Relaxed structures from a DFT study of an O vacancy near the interface of amorphous SiO2 on β-Ga2O3(010)

They can include metastable forms and reference structures, such as a clean host or a free molecule. Learned potentials proposed many of the starting structures, and made any amorphous part.

A periodic cell (Ga64O175Si40, charge +2), relaxed in r2SCAN:
279
Lattice="12.2476 0 0 -2.7362 11.2917 0 0 0 24.9266" pbc="T T T"
O 1.231 3.091 0.281
O 8.727 5.135 0.331
Ga 9.846 6.696 0.318
O 9.928 2.746 0.483
Ga 6.741 5.175 0.536
Ga 4.122 0.901 0.632
Ga 0.211 4.557 0.638
O 7.671 10.503 0.581
O 8.448 8.066 0.735
O 6.107 1.341 0.799
O 5.312 4.184 0.808
O 4.609 7.058 0.803
O 3.966 9.622 0.77
O 1.143 6.11 0.901
O 0.63 8.813 0.934
O 2.237 0.673 1.024
Ga 5.561 10.372 0.974
Ga -2.137 11.216 1.014
Ga 2.902 6.421 1.224
O -1.481 6.841 1.94
O -0.741 4.168 2.222
Ga 0.422 7.491 2.161
Ga 2.871 9.555 2.182
O -2.207 9.8 2.197
O 0.013 1.202 2.319
Ga 4.495 3.858 2.327
O 6.94 5.949 2.308
O 1.779 10.985 2.315
Ga 7.086 1.556 2.371
Ga 1.868 1.872 2.397
O 3.781 2.168 2.388
O 7.827 3.248 2.403
Ga 9.738 3.41 2.395
Ga 5.657 7.248 2.426
O 6.339 8.966 2.364
Ga 8.279 9.105 2.437
O 8.367 0.225 2.485
O 3.197 5.162 2.529
O 2.448 7.725 2.523
Ga 9.865 6.601 3.56
O 9.237 4.857 3.743
O 0.071 8.564 3.734
Ga -1.056 9.999 3.694
Ga 4.287 0.737 3.817
Ga 11.253 0.921 3.795
O 1.532 3.03 3.841
Ga 0.267 4.352 3.772
Ga 7.248 4.626 3.754
O 8.607 7.921 3.83
O 3.966 9.677 3.798
O 2.286 0.468 3.897
O 6.107 1.35 3.905
O 10.022 2.282 3.855
O 5.437 4.043 3.935
O 0.895 6.088 3.861
Ga 5.785 10.256 3.912
O 7.837 10.47 3.87
Ga 2.892 6.358 4.013
O 4.745 6.971 3.976
O -1.431 6.771 5.144
Ga 1.797 1.781 5.324
O -0.711 4.091 5.319
Ga 0.387 7.417 5.276
Ga 8.364 9.164 5.348
Ga 2.994 9.425 5.314
O -2.038 9.768 5.288
O 1.735 10.765 5.343
O 8.341 0.111 5.44
O -0.028 1.155 5.364
Ga 7.125 1.477 5.412
O 3.784 2.042 5.415
O 7.762 3.222 5.394
Ga 9.722 3.459 5.357
O 7.047 5.749 5.399
O 2.368 7.662 5.436
O 6.364 8.887 5.396
Ga 4.431 3.804 5.465
O 3.171 5.15 5.49
Ga 5.801 7.099 5.48
Ga 9.797 6.575 6.616
Ga 4.268 0.632 6.825
O 9.969 2.241 6.85
O 1.575 2.962 6.834
Ga 0.317 4.294 6.819
O 9.227 4.784 6.846
O 8.602 7.968 6.84
O 0.084 8.509 6.848
Ga -1.048 9.947 6.833
O 2.317 0.424 6.935
Ga 11.235 0.924 6.884
O 6.068 1.247 6.923
Ga 7.256 4.503 6.866
O 0.879 6.047 6.912
O 3.984 9.573 6.879
Ga 5.822 10.176 6.895
O 7.851 10.47 6.889
Ga 2.919 6.307 6.988
O 4.831 6.854 7.035
O 5.402 3.993 7.058
Ga 1.817 1.817 8.309
Ga 9.757 3.358 8.349
O -0.674 3.992 8.338
O -1.609 6.683 8.265
Ga 0.264 7.289 8.346
O 8.273 0.067 8.421
O 0.042 1.098 8.412
O 7.715 3.131 8.392
O 2.362 7.591 8.432
O 6.347 8.856 8.43
Ga 8.352 9.209 8.354
Ga 3.018 9.326 8.418
O -2.033 9.772 8.401
O 1.719 10.654 8.376
Ga 7.031 1.396 8.475
O 3.106 5.089 8.499
O 7.291 5.801 8.508
O 3.765 2.003 8.561
Ga 5.853 7.057 8.571
Ga 4.406 3.797 8.652
Ga 9.111 6.301 9.238
Ga 4.241 0.481 9.833
O 10.053 2.083 9.805
O 9.309 4.592 9.85
O 8.555 7.908 9.807
O 7.81 10.449 9.81
Ga 11.305 0.79 9.936
O 1.496 2.891 9.875
Ga 0.256 4.256 9.872
O 0.786 6.011 9.937
O 0.005 8.407 9.882
Ga 5.862 10.187 9.878
O 5.951 1.181 10.01
Ga 7.346 4.267 10.012
Ga 2.896 6.343 9.959
O 3.989 9.602 9.966
Ga -1.088 9.834 9.965
O 5.491 4.144 10.131
O 4.816 6.823 10.053
O 2.389 0.364 10.209
O 7.823 2.967 11.274
Ga 9.676 3.036 11.333
O 2.393 7.604 11.337
Ga 1.715 1.882 11.407
O -0.728 3.803 11.381
O 3.264 5.08 11.382
Ga 5.172 5.582 11.417
Ga 0.577 7.338 11.416
O 9.896 9.666 11.379
O 8.153 0.095 11.49
O 7.36 5.615 11.48
Ga 8.243 8.633 11.461
O 0.066 0.9 11.595
Ga 6.89 1.456 11.61
Ga 3.12 9.245 11.582
O 6.489 9.192 11.628
O 1.616 10.403 11.751
O 9.996 5.387 12.535
Si -2.261 10.85 12.502
O -0.114 8.526 12.595
Si 5.624 10.186 12.629
O 0.547 5.675 12.673
Si 8.414 5.946 12.732
O 2.017 2.882 12.829
Si -0.778 4.711 12.764
Ga 2.247 4.666 12.834
O 8.539 7.532 12.841
O 5.666 1.53 12.888
O 9.814 2.223 12.942
Si 0.523 9.962 12.934
O -0.713 11.087 12.903
O 4.209 9.547 12.978
O 5.056 6.319 13.08
O 8.975 10.45 13.654
O 4.81 3.856 13.809
O 6.402 10.767 13.892
O -0.618 3.721 14.029
O 7.962 5.196 14.07
Si 5.608 2.472 14.179
Si 4.679 5.393 14.318
Si 10.477 2.574 14.36
O 1.09 9.905 14.432
O 2.936 5.44 14.582
O 7.084 2.849 14.709
Si 7.794 10.91 14.699
O 10.891 1.159 15.061
Si 8.073 4.021 15.186
O 4.857 1.726 15.37
O 9.515 3.362 15.376
O 1.211 7.395 15.448
O 5.523 5.719 15.611
Si 1.252 9.021 15.779
O 7.689 9.871 15.912
Si 2.19 6.199 15.963
O 5.213 8.851 16.364
O 2.701 9.379 16.381
O 7.701 4.705 16.591
O 3.467 6.894 16.633
O 7.326 7.342 16.664
Si 6.629 5.893 16.791
Si 6.769 8.859 16.795
Si 4.556 1.99 16.921
O 0.157 9.41 16.896
O 1.48 5.148 16.982
Si 3.821 8.433 17.047
O 3.05 1.448 17.072
O 4.653 3.573 17.331
O 5.574 1.192 17.895
O 5.943 5.666 18.233
O 0.8 1.826 18.335
O 6.729 9.32 18.322
O 10.521 2.193 18.425
Si 2.31 1.312 18.492
O 7.965 2.025 18.522
Si -0.008 9.59 18.51
O 8.714 10.995 18.487
Si 1.029 5.358 18.584
Si 5.168 4.326 18.705
O -0.577 5.347 18.737
O 3.733 8.448 18.664
O 1.629 6.818 18.885
O -1.175 8.574 18.942
O -0.456 11.069 18.939
Si 11.702 1.235 18.955
Si 6.485 1.749 19.12
Si 9.234 2.681 19.272
O 1.363 9.322 19.324
Si 7.753 9.996 19.345
O 9.36 4.281 19.444
O 3.1 2.234 19.55
Si 2.389 8.088 19.518
O 6.01 3.243 19.557
O 1.523 4.295 19.71
O 3.977 4.759 19.693
Si 10.562 5.253 19.923
O 8.624 8.845 20.022
O 9.872 6.66 20.215
Si 10.09 8.237 20.166
Si 2.915 3.673 20.281
O 6.402 0.722 20.354
O 6.94 10.794 20.483
O 11.653 1.2 20.591
O 9.223 2.079 20.776
O 2.697 7.768 21.059
Si 10.175 0.857 21.247
O -0.943 4.854 21.331
O -1.523 8.822 21.538
Si 5.73 0.372 21.79
O 4.222 0.941 21.825
O 3.142 3.387 21.858
O 3.196 10.085 22.066
Si 2.854 8.562 22.458
O 10.111 0.67 22.797
Si 3.428 2.014 22.768
Si 11.134 4.274 22.811
O 6.556 1.158 22.936
O 1.921 1.439 23.049
O -0.162 2.983 22.96
O 9.567 3.843 22.97
Si -1.927 8.785 23.086
O 4.076 7.768 23.234
O 1.497 8.435 23.338
O 8.791 9.385 23.334
O 10.247 7.28 23.621
Si 0.8 2.131 23.937
O -0.881 9.672 23.948
O 6.381 6.321 24.052
O 4.095 2.242 24.196
O -0.889 5.095 24.221
Si 5.289 7.475 24.229
O 6.22 8.86 24.331
Si 7.02 1.544 24.386
O 7.501 3.115 24.357
Si 8.991 3.719 24.447
Si 0.716 9.442 24.389
O 1.529 10.799 24.38
Ga 10.214 0.967 24.535
O -0.14 0.908 24.551
Si 7.82 9.125 24.57
O 8.347 0.639 24.781

A periodic cell (Ga64O175Si40, charge +1, net moment 1 μB), relaxed in r2SCAN:
279
Lattice="12.2476 0 0 -2.7362 11.2917 0 0 0 24.9266" pbc="T T T"
O 1.226 3.124 0.21
O 8.73 5.144 0.331
Ga 9.854 6.694 0.324
O 9.933 2.745 0.471
Ga 6.738 5.171 0.522
Ga 0.217 4.566 0.637
O 7.689 10.516 0.554
Ga 4.114 0.94 0.66
O 8.455 8.07 0.72
O 6.105 1.356 0.809
O 5.287 4.21 0.779
O 4.615 7.064 0.793
O 3.954 9.627 0.77
O 1.149 6.124 0.874
O 2.225 0.684 1.016
O 0.652 8.836 0.978
Ga 5.555 10.366 0.971
Ga -2.151 11.231 0.984
Ga 2.911 6.415 1.214
O -1.465 6.839 1.933
O -0.724 4.156 2.218
Ga 0.442 7.477 2.175
Ga 2.864 9.551 2.192
O -2.205 9.805 2.173
O 0.007 1.201 2.304
Ga 4.49 3.849 2.304
O 6.946 5.937 2.289
O 6.341 8.961 2.335
O 1.786 10.989 2.346
Ga 7.088 1.545 2.386
Ga 1.879 1.824 2.438
O 3.785 2.157 2.369
O 7.833 3.234 2.386
Ga 9.748 3.404 2.394
Ga 5.669 7.24 2.413
Ga 8.286 9.104 2.426
O 8.365 0.21 2.482
O 3.185 5.145 2.51
O 2.464 7.712 2.518
Ga 9.871 6.588 3.542
Ga 7.254 4.605 3.739
O 9.245 4.846 3.712
O 0.089 8.552 3.739
Ga -1.055 9.972 3.676
Ga 11.253 0.903 3.782
O 10.027 2.268 3.845
Ga 0.28 4.331 3.776
O 0.901 6.072 3.839
O 8.607 7.903 3.801
O 3.961 9.661 3.805
O 7.836 10.452 3.849
O 2.288 0.44 3.89
Ga 4.303 0.71 3.873
O 6.117 1.337 3.917
O 1.538 3.002 3.853
O 5.439 4.024 3.902
Ga 5.781 10.236 3.91
Ga 2.901 6.339 4.005
O 4.752 6.948 3.952
O -1.418 6.753 5.115
O -0.031 1.118 5.349
Ga 1.805 1.737 5.34
O -0.701 4.067 5.317
Ga 0.402 7.389 5.283
Ga 8.361 9.134 5.333
Ga 2.996 9.408 5.334
O -2.038 9.726 5.262
O 8.349 0.088 5.434
Ga 7.138 1.459 5.423
O 3.789 2.012 5.4
O 7.774 3.203 5.363
Ga 9.733 3.434 5.361
Ga 4.434 3.773 5.437
O 7.056 5.725 5.363
O 2.379 7.638 5.421
O 6.356 8.861 5.363
O 1.748 10.754 5.395
O 3.179 5.126 5.469
Ga 5.811 7.071 5.457
Ga 9.803 6.545 6.579
O 9.974 2.211 6.841
O 1.566 2.9 6.841
Ga 0.325 4.246 6.83
Ga 7.268 4.481 6.843
O 9.236 4.757 6.809
O 8.579 7.913 6.798
Ga -1.048 9.888 6.813
O 2.31 0.366 6.898
Ga 4.285 0.609 6.923
Ga 11.22 0.877 6.865
O 6.094 1.225 6.926
O 0.893 6.002 6.881
O 0.104 8.468 6.855
O 3.983 9.545 6.897
Ga 5.816 10.142 6.887
O 7.842 10.424 6.853
O 5.421 3.964 7.011
Ga 2.933 6.281 6.983
O 4.837 6.827 7.003
O -1.597 6.635 8.216
Ga 1.81 1.698 8.29
O -0.662 3.955 8.348
Ga 8.331 9.165 8.327
O -2.068 9.663 8.342
O 8.31 0.032 8.405
O 0.003 1.033 8.392
O 7.748 3.091 8.355
Ga 9.78 3.316 8.36
Ga 0.299 7.201 8.354
O 2.368 7.57 8.416
O 6.353 8.816 8.406
Ga 3.002 9.322 8.449
Ga 7.061 1.353 8.476
O 3.78 1.957 8.485
O 3.139 5.056 8.467
O 7.294 5.78 8.455
Ga 5.846 7.019 8.544
O 1.779 10.703 8.485
Ga 4.421 3.747 8.608
Ga 9.116 6.271 9.173
O 10.044 2.083 9.842
O 9.293 4.58 9.811
O 8.558 7.863 9.778
O 7.808 10.414 9.797
Ga 11.276 0.771 9.937
O 1.476 2.761 9.856
Ga 0.312 4.179 9.883
O 0.885 5.91 9.893
O -0.063 8.245 9.901
Ga -1.128 9.686 9.912
Ga 5.875 10.149 9.867
O 2.297 0.141 9.955
Ga 4.252 0.587 10.006
O 6.055 1.161 10.023
O 5.529 4.121 10.049
Ga 7.362 4.191 9.964
Ga 2.872 6.264 9.97
O 4.809 6.821 10.031
O 4.029 9.546 9.975
Ga 1.843 1.534 11.214
O 7.838 2.966 11.302
O 3.417 4.964 11.33
O 2.374 7.552 11.322
O 3.651 1.853 11.423
Ga 9.694 3.079 11.385
O -0.656 3.754 11.383
Ga 5.263 5.627 11.382
O 9.883 9.62 11.386
O 8.218 0.015 11.491
O 7.275 5.574 11.457
Ga 0.537 7.304 11.492
Ga 8.286 8.546 11.453
O 0.084 0.864 11.591
Ga 6.982 1.405 11.614
Ga 3.139 9.177 11.577
O 6.548 9.096 11.662
O 1.704 10.436 11.763
Ga 3.265 3.463 12.31
O 9.781 4.968 12.455
O -0.094 8.662 12.548
Si -2.251 10.807 12.497
Si 5.672 10.105 12.632
Si -0.822 4.701 12.73
Si 8.361 5.822 12.693
O 0.094 5.964 12.661
O 8.705 7.375 12.744
O -0.694 11.159 12.837
O 9.841 2.093 12.915
Si 0.58 10.04 12.925
O 5.915 1.44 13.038
O 4.252 9.468 12.967
O 5.065 6.234 13.102
O 4.669 3.738 13.716
O 9.038 10.434 13.702
O 6.445 10.686 13.902
O -0.616 3.679 13.981
O 7.878 5.214 14.088
Si 5.635 2.418 14.247
Si 10.476 2.542 14.316
Si 4.562 5.369 14.337
O 1.085 9.988 14.454
Si 7.825 10.897 14.714
O 2.998 5.492 14.8
O 6.97 2.961 14.916
O 10.889 1.152 15.079
Si 8.074 4.081 15.23
O 9.489 3.353 15.301
O 4.776 1.724 15.394
O 1.285 7.495 15.548
O 5.532 5.496 15.591
Si 1.271 9.118 15.815
O 7.731 9.892 15.96
Si 2.29 6.298 16.052
O 2.702 9.531 16.435
O 7.169 7.358 16.515
O 5.212 9.108 16.498
O 7.808 4.81 16.636
O 3.55 7.053 16.742
Si 6.595 5.876 16.755
Si 6.777 8.893 16.815
O 0.166 9.525 16.929
Si 4.51 2.006 16.956
O 3.001 1.482 17.113
O 1.547 5.27 17.093
Si 3.823 8.606 17.132
O 4.611 3.581 17.37
O 5.54 1.213 17.921
O 5.941 5.666 18.218
O 0.743 1.919 18.341
O 10.467 2.275 18.416
O 6.905 9.15 18.385
O 8.655 11.073 18.445
Si 2.244 1.39 18.527
O 7.918 2.11 18.524
Si -0.024 9.692 18.537
Si 1.026 5.486 18.649
Si 5.14 4.355 18.721
O -0.588 5.441 18.774
O 3.704 8.629 18.751
Si 11.642 1.307 18.933
O 1.577 6.968 18.947
O -1.167 8.641 18.96
O -0.539 11.149 18.982
Si 6.453 1.786 19.139
Si 9.189 2.763 19.277
O 1.332 9.467 19.392
Si 7.784 10.048 19.366
O 9.332 4.36 19.463
O 3.026 2.322 19.579
O 5.955 3.265 19.597
Si 2.356 8.226 19.573
O 3.963 4.825 19.707
O 1.503 4.434 19.802
Si 10.526 5.347 19.933
O 9.813 6.757 20.191
Si 10.136 8.322 20.216
O 8.736 9.082 20.203
Si 2.889 3.763 20.32
O 6.404 0.749 20.366
O 6.86 10.863 20.41
O 11.591 1.241 20.569
O 9.175 2.142 20.775
O 2.668 7.845 21.097
Si 10.111 0.897 21.219
O -0.998 4.958 21.353
O -1.396 8.801 21.59
Si 5.728 0.416 21.806
O 4.223 0.992 21.823
O 3.153 3.452 21.887
O 3.198 10.137 22.114
Si 2.855 8.612 22.502
O 10.065 0.67 22.767
Si 3.422 2.057 22.772
Si 11.109 4.307 22.806
O 6.552 1.214 22.943
O -0.186 3.01 22.901
O 1.909 1.474 23.006
O 9.547 3.856 22.966
Si -1.888 8.792 23.114
O 4.084 7.796 23.237
O 8.819 9.384 23.322
O 1.507 8.47 23.389
O 10.277 7.287 23.638
Si 0.779 2.163 23.888
O 6.387 6.327 24.038
O -0.88 9.694 24.008
O 4.076 2.264 24.206
O -0.914 5.091 24.234
Si 5.298 7.483 24.225
O 6.233 8.869 24.319
Si 7.018 1.562 24.401
O 7.5 3.133 24.377
Si 0.725 9.476 24.439
O 1.529 10.835 24.409
O -0.148 0.933 24.511
Ga 10.206 0.97 24.507
Si 8.995 3.729 24.453
Si 7.836 9.132 24.555
O 8.34 0.643 24.78

A periodic cell (Ga64O175Si40, charge +2), relaxed in HSE06:
279
Lattice="12.2476 0 0 -2.7362 11.2917 0 0 0 24.9266" pbc="T T T"
O 1.207 3.125 0.213
O 8.713 5.152 0.326
Ga 9.83 6.701 0.323
O 9.914 2.749 0.481
Ga 6.717 5.164 0.491
O 7.64 10.515 0.54
Ga 0.197 4.561 0.639
Ga 4.104 0.925 0.651
O 8.444 8.081 0.725
O 6.101 1.359 0.801
O 5.279 4.199 0.778
O 4.598 7.055 0.777
O 3.981 9.617 0.789
O 1.137 6.109 0.9
O 0.647 8.826 0.946
O 2.223 0.682 1.042
Ga 5.565 10.389 0.953
Ga -2.157 11.251 1.003
Ga 2.898 6.413 1.219
O -1.48 6.836 1.932
Ga 0.425 7.487 2.143
O -0.732 4.156 2.236
Ga 2.875 9.548 2.188
O -2.227 9.819 2.18
O 0.018 1.201 2.339
Ga 4.48 3.844 2.293
O 6.92 5.934 2.27
O 1.793 10.981 2.345
Ga 7.077 1.544 2.378
O 3.781 2.153 2.398
O 7.837 3.226 2.409
Ga 9.746 3.393 2.403
Ga 5.651 7.244 2.392
O 6.344 8.956 2.354
Ga 8.278 9.09 2.429
O 8.354 0.213 2.477
Ga 1.884 1.816 2.464
O 3.192 5.152 2.518
O 2.448 7.713 2.518
Ga 9.875 6.579 3.545
Ga 7.25 4.622 3.707
O 9.234 4.845 3.726
O 0.062 8.537 3.723
Ga -1.072 9.966 3.676
Ga 11.252 0.895 3.801
Ga 0.271 4.324 3.792
O 8.618 7.899 3.809
O 3.964 9.654 3.809
O 2.289 0.426 3.91
Ga 4.303 0.701 3.865
O 6.114 1.333 3.92
O 10.038 2.268 3.861
O 1.528 2.996 3.876
O 5.445 4.016 3.887
O 0.911 6.055 3.877
O 4.75 6.951 3.946
Ga 5.782 10.233 3.894
O 7.834 10.447 3.864
Ga 2.896 6.337 4.008
O -1.417 6.74 5.123
Ga 1.8 1.731 5.345
O -0.714 4.07 5.341
Ga 0.401 7.392 5.258
Ga 8.36 9.123 5.333
Ga 3.004 9.398 5.331
O -2.04 9.714 5.274
O 8.344 0.077 5.429
O -0.035 1.112 5.373
Ga 7.128 1.442 5.425
O 3.78 2.006 5.415
O 7.786 3.176 5.398
Ga 9.728 3.419 5.373
Ga 4.433 3.762 5.399
O 7.042 5.705 5.369
Ga 5.809 7.064 5.443
O 2.375 7.635 5.433
O 6.368 8.852 5.379
O 1.758 10.745 5.394
O 3.204 5.13 5.482
Ga 9.814 6.541 6.587
Ga 7.271 4.449 6.827
O 8.585 7.904 6.818
Ga -1.051 9.868 6.82
O 2.303 0.346 6.91
Ga 4.277 0.582 6.914
Ga 11.222 0.882 6.887
O 6.086 1.214 6.938
O 9.987 2.225 6.877
O 1.55 2.892 6.861
Ga 0.303 4.236 6.853
O 9.215 4.765 6.851
O 0.921 5.972 6.931
O 0.096 8.442 6.851
O 3.995 9.537 6.894
Ga 5.825 10.143 6.872
O 7.853 10.427 6.873
O 5.425 3.94 6.981
Ga 2.944 6.272 6.991
O 4.855 6.825 7.006
O -1.591 6.621 8.229
Ga 1.796 1.687 8.283
Ga 0.325 7.188 8.345
Ga 8.346 9.171 8.326
O 8.315 0.04 8.399
O -0.002 1.028 8.431
O 7.718 3.095 8.392
Ga 9.756 3.326 8.39
O -0.673 3.963 8.386
O 2.403 7.553 8.43
O 6.371 8.833 8.405
Ga 3.022 9.305 8.438
O -2.055 9.659 8.368
Ga 7.053 1.349 8.482
O 3.757 1.91 8.482
Ga 4.408 3.676 8.508
O 3.222 5.063 8.504
O 7.237 5.728 8.544
Ga 5.874 7.044 8.519
O 1.785 10.67 8.479
Ga 9.126 6.268 9.18
O 8.552 7.859 9.777
Ga 5.872 10.157 9.845
O 7.806 10.407 9.847
O 10.037 2.103 9.878
O 1.494 2.772 9.878
Ga 0.317 4.189 9.904
O 9.241 4.596 9.851
O 0.967 5.888 9.939
O -0.051 8.21 9.889
Ga -1.112 9.653 9.936
O 2.331 0.106 9.985
Ga 4.269 0.516 10.007
Ga 11.254 0.781 9.965
O 6.068 1.09 10.044
Ga 7.28 4.225 9.987
Ga 2.939 6.258 9.995
O 4.874 6.907 10.035
O 4.035 9.561 9.972
O 5.44 3.802 10.078
Ga 1.86 1.512 11.171
O 7.814 3 11.303
O 2.411 7.583 11.326
O 3.611 1.897 11.424
Ga 9.673 3.133 11.398
O -0.674 3.806 11.394
Ga 8.29 8.594 11.431
O 9.884 9.657 11.398
O 8.263 0.015 11.488
O 3.651 5.16 11.468
Ga 0.572 7.308 11.488
O 0.11 0.899 11.602
Ga 7.039 1.395 11.606
Ga 4.363 3.515 11.642
O 7.147 5.599 11.57
Ga 3.133 9.229 11.57
Ga 5.299 6.229 11.662
O 6.516 9.042 11.679
O 1.719 10.498 11.758
O 9.749 4.999 12.463
O -0.081 8.727 12.462
Si -2.234 10.841 12.512
Si 5.688 10.105 12.631
Si -0.845 4.743 12.742
Si 8.344 5.858 12.743
O 0.039 6.024 12.669
O 8.68 7.406 12.718
O -0.674 11.213 12.825
O 5.851 1.653 12.924
O 9.813 2.162 12.939
Si 0.586 10.08 12.913
O 4.241 9.536 12.956
O 5.03 6.593 13.382
O 4.872 3.923 13.555
O 9.07 10.477 13.722
O 6.48 10.696 13.874
O -0.61 3.71 13.971
Si 5.69 2.57 14.217
O 7.908 5.282 14.159
Si 10.479 2.584 14.334
Si 4.546 5.44 14.383
O 1.079 9.98 14.433
Si 7.837 10.917 14.724
O 2.984 5.446 14.819
O 7.088 2.951 14.861
O 10.877 1.178 15.072
O 9.547 3.425 15.343
Si 8.117 4.116 15.274
O 4.761 1.966 15.351
O 1.281 7.483 15.516
O 5.526 5.401 15.636
Si 1.258 9.101 15.797
O 7.722 9.888 15.941
Si 2.275 6.289 16.046
O 2.686 9.528 16.403
O 7.122 7.351 16.49
O 5.198 9.126 16.466
O 7.796 4.808 16.68
O 3.546 7.062 16.695
Si 6.575 5.87 16.785
Si 6.756 8.893 16.794
Si 4.505 2.103 16.944
O 0.146 9.495 16.9
O 3.024 1.509 17.084
O 1.53 5.276 17.087
Si 3.813 8.613 17.099
O 4.556 3.646 17.435
O 5.571 1.292 17.851
O 0.753 1.895 18.321
O 5.931 5.697 18.252
O 10.482 2.251 18.415
O 6.887 9.154 18.358
O 8.662 11.05 18.431
Si 2.264 1.394 18.498
O 7.94 2.098 18.533
Si -0.033 9.68 18.51
Si 1.03 5.479 18.649
O 3.699 8.629 18.712
Si 5.139 4.387 18.775
O -0.578 5.44 18.785
Si 11.657 1.28 18.922
O 1.602 6.949 18.944
O -0.509 11.151 18.933
O -1.184 8.651 18.951
Si 6.461 1.809 19.115
Si 9.214 2.744 19.281
O 1.326 9.447 19.349
Si 7.777 10.033 19.346
O 9.356 4.339 19.463
Si 2.362 8.224 19.548
O 3.035 2.321 19.562
O 5.991 3.288 19.59
O 1.516 4.42 19.783
O 3.983 4.825 19.793
Si 10.533 5.337 19.937
O 9.817 6.744 20.179
Si 10.12 8.31 20.201
O 8.708 9.044 20.174
O 6.357 0.766 20.334
Si 2.887 3.748 20.33
O 6.865 10.851 20.39
O 11.61 1.206 20.555
O 9.204 2.125 20.776
O 2.688 7.874 21.073
Si 10.132 0.873 21.205
O -1.002 4.953 21.363
O -1.429 8.794 21.577
Si 5.716 0.433 21.789
O 4.204 0.983 21.832
O 3.113 3.423 21.896
O 3.206 10.16 22.108
Si 2.862 8.633 22.478
O 10.091 0.636 22.75
Si 3.398 2.039 22.781
Si 11.098 4.299 22.81
O 6.536 1.244 22.924
O -0.201 3.001 22.909
O 1.889 1.456 23.03
O 9.539 3.844 22.973
Si -1.894 8.789 23.106
O 4.077 7.808 23.221
O 8.818 9.38 23.335
O 1.513 8.479 23.36
O 10.279 7.293 23.65
Si 0.763 2.162 23.898
O 6.356 6.314 24.018
O -0.872 9.691 23.977
O 4.055 2.252 24.212
O -0.932 5.079 24.239
Si 5.283 7.479 24.206
O 6.229 8.847 24.308
Si 7.002 1.579 24.385
O 7.489 3.148 24.383
Si 0.723 9.469 24.41
O 1.529 10.825 24.411
O -0.168 0.943 24.542
Ga 10.19 0.974 24.48
Si 8.988 3.736 24.459
Si 7.821 9.13 24.55
O 8.325 0.661 24.756
